Calculated properties

Crystal  Method  Remark  Result
the reaction WO2Cl2* + Al* → WO2Cl* + AlCl* on W(110)  rev-vdW-DF2  the barrier may be too low, as DFT didn't follow the whole path  length of the breaking W-Cl bond in the transition state 4.16 Å; Cl–Al distance in the transition state, forming bond 2.50 Å; imaginary frequency of the transition state (magnitude, rigid slab) 73 cm-1; transition-state net Bader charge of the adsorbate -1.17 e; ZPE difference between transition state and initial state -0.01 eV
WCl6* + Si* → WCl5* + SiCl* on Si-terminated tetragonal WSi2(112)  rev-vdW-DF2  -  length of the breaking W-Cl bond in the transition state 4.19 Å; Cl–Si distance in the transition state, forming bond 2.25 Å; imaginary frequency of the transition state (magnitude, rigid slab) 95 cm-1; transition-state net Bader charge of the adsorbate -0.87 e; ZPE difference between transition state and initial state 0.00 eV